When orthorhombic Ba1 Ga2 Se4 (#70) is calculated with r²SCAN+rVV10, the shear modulus is 18 GPa and the Young's modulus is 46 GPa.
We ran PBEsol on Co7NiSi16 (Fm-3m) and found that its shear modulus is 78 GPa and its Young's modulus is 205 GPa.
We ran r²SCAN+rVV10 on tetragonal As3 In4 S1 (#121) and found that its shear modulus is 12 GPa and its Young's modulus is 34 GPa.
When orthorhombic S3 Sc4 Se1 (#65) is calculated with r²SCAN, the shear modulus is 55 GPa and the Young's modulus is 140 GPa.